{"formula": "Mg2LaAu4Zn", "sg": "R-3m", "case": "(11-20) surface, 11.3 Å film", "xc": "HSEsol", "theoretical band gap E_g [eV]": 0.00}
{"formula": "LiBa2AgP2", "sg": "P-6m2, No. 187", "case": "(11-20)-oriented surface, d_slab = 6.7 Å", "xc": "HSE06", "surface energy [J/m2]": 0.78}
{"formula": "HfFe2Ge", "sg": "Fm-3m, No. 225", "xc": "r²SCAN", "average volume per atom [Å^3/atom]": 13.1}
{"formula": "MgY2", "sg": "P4/mmm, No. 123", "case": "substitutional Ca impurity at the Y site (13-fold site), on 1 of 16 sublattice sites", "xc": "optB88-vdW", "remark": "doubtful: it includes the strain energy of another functional's geometry", "ΔE_sub [eV]": 0.19}